Calculated properties

crystal, symmetry, theory, shear modulus [GPa], Young's modulus [GPa]
KNiIO6, P312, r²SCAN+U, 33, 85